Simulation summary

tetragonal MgAg14Sn [P4/mmm, tetragonal] was studied in r2SCAN meta-GGA, where its n(Ag 4d) per atom summed over filled states equals 9.9, its silver 4d band centre (filled states only, Fermi level at zero) equals -4.91 eV, its n(Sn 5s) per atom summed over filled states equals 1.6, its tin 5s band centre (filled states only, Fermi level at zero) equals -7.67 eV, its n(Sn 5p) per atom summed over filled states equals 3.3 and its tin 5p band centre (filled states only, Fermi level at zero) equals -3.54 eV.

Within r2SCAN meta-GGA, orthorhombic ScZr3Ni2 [Pmc2_1, orthorhombic] is found to have a n(Sc 3d) per atom summed over filled states of 1.8, a scandium 3d band centre (filled states only, Fermi level at zero) of -1.69 eV, a n(Zr 4d) per atom summed over filled states of 3.2, a zirconium 4d band centre (filled states only, Fermi level at zero) of -1.87 eV, a n(Ni 3d) per atom summed over filled states of 8.8 and a nickel 3d band centre (filled states only, Fermi level at zero) of -2.49 eV.

CdAt2 [R-3m] was studied in r2SCAN+rVV10, where its n(Cd 4d) per atom summed over filled states equals 10, its Cd 4d-band center vs. VBM (occupied states) equals -8.09 eV, its n(At 6p) per atom summed over filled states equals 5.5 and its At 6p-band center vs. VBM (occupied states) equals -1.57 eV.

orthorhombic YCuAu [Cmcm, orthorhombic] was studied in r2SCAN meta-GGA, where its n(Y 4d) per atom summed over filled states equals 2.2, its yttrium 4d band centre (filled states only, Fermi level at zero) equals -2.60 eV, its n(Cu 3d) per atom summed over filled states equals 9.7, its copper 3d band centre (filled states only, Fermi level at zero) equals -3.24 eV, its n(Au 5d) per atom summed over filled states equals 9.6 and its gold 5d band centre (filled states only, Fermi level at zero) equals -4.77 eV.

Within r2SCAN meta-GGA, β1-NiZn [P4/mmm, tetragonal] is found to have a n(Ni 3d) per atom summed over filled states of 9.1, a nickel 3d band centre (filled states only, Fermi level at zero) of -1.77 eV, a n(Zn 3d) per atom summed over filled states of 10 and a zinc 3d band centre (filled states only, Fermi level at zero) of -7.44 eV.

triclinic LiYbFeF6 [P-1, triclinic] was studied in r2SCAN+U, where its n(F 2p) per atom summed over filled states equals 5.7 and its F 2p-band center vs. VBM (occupied states) equals -5.34 eV.

Within r2SCAN meta-GGA, rhombohedral Na4Bi3InS8 [R-3m, rhombohedral] is found to have a n(S 3p) per atom summed over filled states of 4.9 and a S 3p-band center vs. VBM (occupied states) of -1.93 eV.

tetragonal Cs2PaOI5 [I4mm, tetragonal] was studied in r2SCAN+rVV10, where its n(Cs 5p) per atom summed over filled states equals 6.0, its Cs 5p-band center vs. VBM (occupied states) equals -7.52 eV, its n(Pa 6d) per atom summed over filled states equals 2.4, its Pa 6d-band center vs. VBM (occupied states) equals -3.14 eV, its n(Pa 5f) per atom summed over filled states equals 1.7 and its Pa 5f-band center vs. VBM (occupied states) equals -1.68 eV.

Within r2SCAN+rVV10, monoclinic CeAg3Cl7 [Cm, monoclinic] is found to have a n(Ag 4d) per atom summed over filled states of 9.9, an Ag 4d-band center vs. VBM (occupied states) of -2.09 eV, a n(Ce 5d) per atom summed over filled states of 1.9, a n(Ce 4f) per atom summed over filled states of 1.0, a Ce 4f-band center vs. VBM (occupied states) of -1.66 eV and a n(Cl 3p) per atom summed over filled states of 5.4.

tetragonal Mg2NiRh5B2 [P4/mbm, tetragonal] was studied in r2SCAN meta-GGA, where its n(Ni 3d) per atom summed over filled states equals 8.6, its nickel 3d band centre (filled states only, Fermi level at zero) equals -2.03 eV, its n(Rh 4d) per atom summed over filled states equals 8.4, its rhodium 4d band centre (filled states only, Fermi level at zero) equals -2.81 eV, its n(B 2p) per atom summed over filled states equals 2.5 and its boron 2p band centre (filled states only, Fermi level at zero) equals -4.61 eV.

LiAg3Ru2O6 [C2/m] was studied in r2SCAN meta-GGA, where its n(Ag 4d) per atom summed over filled states equals 9.7, its silver 4d band centre (filled states only, Fermi level at zero) equals -4.24 eV, its n(Ru 4d) per atom summed over filled states equals 5.9, its ruthenium 4d band centre (filled states only, Fermi level at zero) equals -4.03 eV, its n(O 2p) per atom summed over filled states equals 4.9 and its oxygen 2p band centre (filled states only, Fermi level at zero) equals -4.84 eV.

tetragonal Hf4FeCo [I422, tetragonal] was studied in r2SCAN meta-GGA, where its n(Hf 5d) per atom summed over filled states equals 3.1, its hafnium 5d band centre (filled states only, Fermi level at zero) equals -1.86 eV, its n(Fe 3d) per atom summed over filled states equals 6.9, its iron 3d band centre (filled states only, Fermi level at zero) equals -1.74 eV, its n(Co 3d) per atom summed over filled states equals 7.8 and its cobalt 3d band centre (filled states only, Fermi level at zero) equals -2.06 eV.